Calculated properties

With r2SCAN meta-GGA, we obtain for La4Ge2N (space group P21/m) a volume per atom of 29.2 Å^3/atom. Calculations on Sc2Ni8P (space group Amm2) with r2SCAN meta-GGA yield a magnetic moment per atom of 0.11 μB/atom. Calculations on RbGe3NbO9 (space group P-6c2) with r2SCAN meta-GGA yield a DOS effective mass md* of the conduction band of 2.2 m0, a conduction-band effective DOS at room temperature of 8.3e+19 cm⁻³, a splitting between the lowest and second-lowest conduction bands of 0.03 eV, an effective mass of holes of 3.4 m0, a m*_DOS,h of 8.5 m0 and a hole effective density of states (Nv) at room temperature of 6.2e+20 cm⁻³. With r2SCAN meta-GGA, we obtain for ZrPd4Sn (space group Cmmm) an absorptive part of the interband relative permittivity at 3 eV of 17 and an absorptive part of the interband relative permittivity at 5 eV of 8.4. Calculations on Pd2Pt7 (space group P-31m) with r2SCAN meta-GGA yield a magnetic moment at the Pd site of 0.17 μ_B. Calculations on Au2VBr6 (space group C2/c) with r²SCAN+U+rVV10 yield an Au 5d PDOS at EF (states/eV/Au atom) of 0.24, a V 3d PDOS at EF (states/eV/V atom) of 1.07 and a Br 4p PDOS at EF (states/eV/Br atom) of 0.17. Calculations on Gd2Te4O11 (space group C2/c) with r2SCAN meta-GGA yield an average Bader volume of Gd of 13.9 Å3, an average Bader volume of Te of 17.7 Å3 and an average Bader volume of O of 14.0 Å3. Calculations on Zr4AuInN2 (space group P-6m2) with r2SCAN meta-GGA yield a total DOS at the Fermi energy calculated with SOC of 0.43 per eV per atom. Calculations on HfCuGe2 (space group P4/nmm) with r2SCAN meta-GGA yield an avg. Bader charge (Hf) of 1.57 e, an avg. Bader charge (Cu) of -0.17 e and an avg. Bader charge (Ge) of -0.70 e. With r2SCAN meta-GGA, we obtain for ordered Zr0.5Ti0.5Ni (space group Amm2) an avg. Bader charge (Zr) of 1.44 e, an avg. Bader charge (Ti) of 1.34 e and an avg. Bader charge (Ni) of -1.39 e. With HSE06 hybrid DFT, we obtain for NaLaBe2H8 (space group P-3) a calculated Eg (direct) of 4.53 eV and a calculated electronic band gap Eg with SOC included of 4.43 eV. With r2SCAN meta-GGA, we obtain for SrLaPt2In4 (space group Amm2) a bare plasma frequency ωpl of 3.60 eV, an RMS Fermi velocity of 4.53 ×10⁵ m/s, a ρ0λ product of 19.3 ×10⁻¹⁶ Ω m², a minimum plasma frequency of 3.47 eV, an ωp,max of 3.78 eV and a product of bulk resistivity and mean free path (ρ0λ) along the optimal axis of 18.5 ×10⁻¹⁶ Ω m².